Fe2MoAl (Fm-3m) by r²SCAN+DMFT at 600 K with a fixed double counting → DMFT luminous transmittance of a 10 nm thick metallic film 10 %, energy gap of the paramagnetic phase in the DMFT optical-response calculation 0.0 eV, ∫σ_DMFT(ω)dω/∫σ_band(ω)dω for ħω below 0.5 eV 79 %, DMFT absorption coefficient at 5000 nm 25.0 per μm, reflectivity at 5000 nm (DMFT) 83 %, DMFT solar absorptance of a flat surface 35.5 %
Mo2MnB2 (P4/mbm, tetragonal) by r²SCAN+DMFT at 600 K with a fixed double counting → DMFT luminous transmittance of a 10 nm thick metallic film 18 %, energy gap of the paramagnetic phase in the DMFT optical-response calculation 0.0 eV, ∫σ_DMFT(ω)dω/∫σ_band(ω)dω for ħω below 0.5 eV 63 %, DMFT absorption coefficient at 5000 nm 32.1 per μm, reflectivity at 5000 nm (DMFT) 86 %, DMFT solar absorptance of a flat surface 38.6 %
FeCo3Ni3 (P63/m, hexagonal) by r²SCAN+DMFT at 600 K with a fixed double counting → DMFT luminous transmittance of a 10 nm thick metallic film 22 %, energy gap of the paramagnetic phase in the DMFT optical-response calculation 0.0 eV, ∫σ_DMFT(ω)dω/∫σ_band(ω)dω for ħω below 0.5 eV 73 %, DMFT absorption coefficient at 5000 nm 41.7 per μm, reflectivity at 5000 nm (DMFT) 89 %, DMFT solar absorptance of a flat surface 27.7 %
Co4Ga3Ge (R3, rhombohedral) by r²SCAN+DMFT at 600 K with a fixed double counting → DMFT luminous transmittance of a 10 nm thick metallic film 26 %, energy gap of the paramagnetic phase in the DMFT optical-response calculation 0.0 eV, ∫σ_DMFT(ω)dω/∫σ_band(ω)dω for ħω below 0.5 eV 85 %, DMFT absorption coefficient at 5000 nm 22.8 per μm, reflectivity at 5000 nm (DMFT) 81 %, DMFT solar absorptance of a flat surface 48.4 %
Ho2Fe2Si2C (C2/m, monoclinic) by r²SCAN+DMFT at 600 K with a fixed double counting (remark: 4f levels left out) → DMFT luminous transmittance of a 10 nm thick metallic film 30 %, energy gap of the paramagnetic phase in the DMFT optical-response calculation 0.0 eV, ∫σ_DMFT(ω)dω/∫σ_band(ω)dω for ħω below 0.5 eV 100 %, DMFT absorption coefficient at 5000 nm 16.8 per μm, reflectivity at 5000 nm (DMFT) 76 %, DMFT solar absorptance of a flat surface 48.9 %
skutterudite LaFe4As12 by r²SCAN+DMFT at 600 K with no U on the anions and a fixed double counting → DMFT luminous transmittance of a 10 nm thick metallic film 16 %, energy gap of the paramagnetic phase in the DMFT optical-response calculation 0.0 eV, ∫σ_DMFT(ω)dω/∫σ_band(ω)dω for ħω below 0.5 eV 81 %, DMFT absorption coefficient at 5000 nm 12.9 per μm, reflectivity at 5000 nm (DMFT) 68 %, DMFT solar absorptance of a flat surface 48.4 % [experimental value: band gap 0 eV (a metal, no gap)]
La6Fe9Al4As (I4/mcm) by r²SCAN+DMFT at 600 K with no U on the anions and a fixed double counting → DMFT luminous transmittance of a 10 nm thick metallic film 25 %, energy gap of the paramagnetic phase in the DMFT optical-response calculation 0.0 eV, ∫σ_DMFT(ω)dω/∫σ_band(ω)dω for ħω below 0.5 eV 96 %, DMFT absorption coefficient at 5000 nm 24.8 per μm, reflectivity at 5000 nm (DMFT) 82 %, DMFT solar absorptance of a flat surface 38.6 %
full-Heusler Ni2MnSb by r²SCAN+DMFT at 600 K with no U on the anions and a fixed double counting → DMFT luminous transmittance of a 10 nm thick metallic film 32 %, energy gap of the paramagnetic phase in the DMFT optical-response calculation 0.0 eV, ∫σ_DMFT(ω)dω/∫σ_band(ω)dω for ħω below 0.5 eV 86 %, DMFT absorption coefficient at 5000 nm 28.4 per μm, reflectivity at 5000 nm (DMFT) 85 %, DMFT solar absorptance of a flat surface 44.6 %